Computed values

Task: estimate the r2SCAN meta-GGA result for molybdenum (Mo) (Im-3m, #229) ((123)[11-1] shear loading, all other σ_ij = 0) (remark: this method missed its lab check).
Answer: ideal shear strength (ISS) taken as the first peak in true stress 18.1 GPa and τ_ideal/G 0.134

Q: What does RPBE give for lanthanum sesquioxide (La2O3) (P-3m1, #164) (A-type structure, in shear on (0001) along [-12-10], other stresses relaxed) (remark: the same calculation in r2SCAN missed its lab check; another distortion may set in much earlier; the functionals may not fail in the same way; the indices depend on the axes' setting, which may be turned 180° about c from the usual one)?
A: The ideal shear strength (ISS) taken as the first peak in true stress is 4.15 GPa.